First-principles data

a shorted capacitor of polar (Pca21) ZrO2 (111) between Pt(111) electrodes, 6 cation planes thick, fcc Pt strained to fit the film, abrupt single-domain model, polarization counted from cubic fluorite, planes counted from the interface that the polarization points away from by r2SCAN+rVV10 (remark: not checked against measurements) => mean cation Bader charge in cation plane 1 2.63 e, mean cation Bader charge in cation plane 2 2.68 e, mean cation Bader charge in cation plane 3 2.68 e, mean cation Bader charge in cation plane 4 2.68 e, mean cation Bader charge in cation plane 5 2.68 e, mean cation Bader charge in cation plane 6 2.58 e
a shorted capacitor of wurtzite Al0.67Sc0.33N (0001) between Al(111) electrodes, 12 cation planes thick, ordered alloy with zigzag chains of the rarer cation, fcc Al strained to fit the film, abrupt single-domain model, planes counted from the interface that the polarization points away from by r2SCAN+rVV10 (remark: not checked against measurements; an electrode reconstructed) => mean cation Bader charge in cation plane 1 2.22 e, mean cation Bader charge in cation plane 2 2.23 e, mean cation Bader charge in cation plane 3 2.22 e, mean cation Bader charge in cation plane 4 2.23 e, mean cation Bader charge in cation plane 5 2.23 e, mean cation Bader charge in cation plane 6 2.23 e